Calculated properties

We ran r2SCAN+rVV10 on the reaction As-Se + NH3 → As-NH2 + H-Se of one molecule with one As-Se bond in amorphous phase of As2Se3 (at one 2.43 Å bond picked for a low transition state and for a low product, with the attacked As bonded to 3 Se, and the leaving Se to 2 As at an angle of 91° to the bond, at the transition state) (remark: a learned potential made the glass) and found that its Bader charge of the attacked As is 0.84 e, its Bader charge of the leaving Se is -0.35 e, its Bader charge of the molecule's N is -1.29 e and its Bader charge of the transferred H is 0.21 e.